OFR2 gives CaIrGe2 (R-3m) a formation energy per atom of -0.53 eV/atom. HSE06 gives Mg₅S₃SeTe (R3m, no. 160) a formation energy per atom of -1.39 eV/atom. r2SCAN+SOC gives Mg₂PtPd (Cmmm, no. 65) a formation energy per atom of -0.80 eV/atom. optB86b-vdW predicts that Ba₂NiAuAs₂ (P-6m2, no. 187) (remark: doubtful: it includes the strain energy of another functional's geometry) has a formation energy per atom of -0.83 eV/atom. PBEsol predicts that Ta₂Ru₃Al (Cmmm, no. 65) has a formation energy per atom of -0.53 eV/atom. PBEsol gives La₂RuZn₃ (R-3m, no. 166) a formation energy per atom of -0.27 eV/atom. r2SCAN predicts that Ba2ScTaO6 (P4/mmm) has a formation energy per atom of -3.51 eV/atom. r2SCAN gives NaBeSb (P63/mmc) a formation energy per atom of -0.30 eV/atom. HSE06 gives InAl₃N₂As₂ (P3m1, no. 156) (remark: doubtful: it includes the strain energy of another functional's geometry) a formation energy per atom of -0.35 eV/atom. PET-MAD-S 1.6 (machine-learned potential) gives BaAuZnGa₂ (I-4m2, no. 119) a formation energy per atom of -0.52 eV/atom. revTPSS predicts that Al5P2As2Sb (Imm2) (remark: doubtful: it includes the strain energy of another functional's geometry) has a formation energy per atom of -0.40 eV/atom. r2SCAN gives BeHg₄S₃Te₂ (R3m, no. 160) a formation energy per atom of -0.18 eV/atom.